Calculated properties

r2SCAN gives ZnHg8S3Te6 (P31m) an energy of mixing from Hg3STe2 and Zn3STe2 in the P3m1 structure of 8.164 meV/atom.